Computed values

| formula | space group | system | theory | result |
|---|---|---|---|---|
| Ca₂Ga₂O₅ (calcium gallium oxide) | #46 | Cu_Ga (6-fold site), 1 in every 8 substituted | r2SCAN | calculated gap between filled and empty levels 0.948 eV |
| Al₇P₂As₃Sb₂ | #160 | neutral V_P (site 2 of 2), supercell size: 56 atoms | HSE06 | calculated gap between filled and empty levels 0.000 eV |
| Al₃N₂P | #119 | Ge_P, 1 in every 9 substituted | r2SCAN | calculated gap between filled and empty levels 0.000 eV |
| sinoite (Si₂N₂O) | - | Pt_Si, 1 in every 16 substituted | evGW@r²SCAN | calculated gap between filled and empty levels 3.348 eV |
| Cd4Hg3S6Se | R3m | neutral Se-on-S antisite (site 1 of 6), 42-atom cell | LDA | calculated gap between filled and empty levels 0.000 eV |
| Sr₃Bi₂Se₆ (strontium bismuth selenide) | #166 | Sn_Bi, 1 in every 6 substituted | HSE06+D3(BJ) | calculated gap between filled and empty levels 0.361 eV; net spin moment of the cell 1 μB; largest spin moment on one atom 0.213 μB |
| In₅GaAsSb₅ | #156 | Se_As, 1 in every 4 substituted | HSE06 | calculated gap between filled and empty levels 0.000 eV |
| In₅As₂Sb₃ | #8 | Sn_Sb (site 2 of 3), 1 in every 9 substituted | HSE06 | calculated gap between filled and empty levels 0.000 eV |